At the r²SCAN ΔSCF on r²SCAN+rVV10 geometries level, a surface Zn atom (bonded to 4 O; 1.1 Å below the adsorbate-free surface's top heavy atom) beside the adsorbed product of the step OH* + tBuOH → OtBu* + H2O on hydroxylated wurtzite ZnO(0001) (5.6 bridging OH/nm²) (surface coverage 0.92 nm⁻²) (remark: the slab has an unscreened polarization field; the slab's own field lowers the top's lines by roughly 0.2 eV against the substrate's; its calibration, in a metal, may not carry over; the product may have lower forms) shows a core-level Zn 2p3/2 binding energy (from the vacuum level of the adsorbate-free surface, calibrated to one measured line) of 1024.55 eV.